Simulation summary

When a Zn atom (bonded to 3 O and 1 H; to 4 O without the defect; 1.69 Å from the defect) at an O vacancy holding one H (charge +1; as H on metal; the missing O was bonded to 1 Ga and 3 Zn; nearest metals Zn at 1.8 Å, Zn at 1.8 Å, Zn at 2.7 Å, Zn at 2.9 Å and Ga at 2.9 Å) in amorphous In-Ga-Zn oxide (In:Ga:Zn = 1:3:6) is calculated with r2SCAN (remark: such values missed their lab check; a learned potential made the glass; includes a lasting rearrangement of the glass), the quadrupole coupling C_Q of ⁶⁷Zn is -20.5 MHz and the field-gradient asymmetry η is 0.75.